First-principles data

1. ordered Hf0.5Zr0.5C (P4/mmm, no. 123): the Boltzmann equation for a metal (on r2SCAN's electron-phonon coupling, with PBEsol's spin-orbit correction) electron MFP at room temperature (r²SCAN, incl. SOC correction if any) 23.6 nm, ρph(300 K) 16.90 μΩ cm, ρ(300 K) for 8 nm × 8 nm wire (r2SCAN, SOC-corrected where applicable) 44.0 μΩ cm, electron Drude lifetime τD at room temperature from r2SCAN, with spin–orbit correction if any 28.8 fs, ρ_max/ρ_min over directions (r2SCAN, SOC-corrected where applicable) 1.05, phonon-limited resistivity at room temperature along the most conductive direction (r2SCAN, with any spin-orbit correction) 16.32 μΩ cm
2. Mg3Ga4O9 (P-1): hybrid DFT (HSE06) calculated band gap 4.13 eV